Simulation summary

According to MACE-MPA-0 (machine-learned potential), Ni4In (Imma) has a formation energy of 0.00 eV per atom.

At the rev-vdW-DF2 level, MoReS4 (P21/m) (at 4 GPa) shows a density of states within about 0.4 eV of the Fermi level of 0.299 states/eV per atom.

According to LAK, Cr3Rh4 (I4/mmm) (under biaxial strain of -1.5% in the (001) plane) has a density of states within about 0.2 eV of the Fermi level of 0.852 states/eV per atom.

At the PBE+U level, GdRh3Pd2 (P6_322) shows a largest spin moment on one atom of 6.890 μB.